clean Pd(111), surface Pd atom (bonded to H and 9 Pd; level with the adsorbate-free surface's top heavy atom; one of 3 alike) beside the adsorbed product of the step NH3 → NH2* + H* (NH3 dissociates at a bond to H), coverage = 0.95/nm2; RPBE ΔSCF on r²SCAN+rVV10 geometries (remark: the product may have lower forms); EB(Pd 3d5/2) (EF = 0, calibrated to one experimental line) 335.02 eV; Pd 3d5/2 CLS relative to the substrate component -0.06 eV